Compound & System & Functional & Remark & Result \\
\hline
a-HfO$_{2}$ with a surface OH coverage of 6.7 per nm² & reaction GaCl3 → GaCl2* + Cl* at a full inhibitor layer of aniline (bound by aniline + OH* → C6H6N* + H2O; 4.2 per nm²), 1.19 nm² cell & r2SCAN+rVV10 & not checked against measurements; from a constrained structure, not a true saddle; one patch of a glass that a learned potential made; the constraint may raise the top & TS energy relative to separated reactants -0.11 eV; transition-state energy relative to the adsorbed state 1.03 eV; shift of the transition-state energy by the inhibitor, inhibited less uninhibited surface, each at its best site 1.64 eV \\
clean (100) surface of TiN & reaction [C2H5S]* + Mo(CO)6 → [C2H5S]Mo(CO)5* + CO at a full inhibitor layer of ethanethiol (bound by EtSH → C2H5S* + ½ H2; 5.0 per nm²), less one molecule per cell,, 1.78 nm² cell, gas at 10 Pa & transition-state theory on rev-vdW-DF2//r2SCAN+rVV10 & not checked against measurements; other bonds change too; with estimated vibrations & log10 of the rate constant of the reverse reaction in s⁻¹ at 250 °C 9.7 \\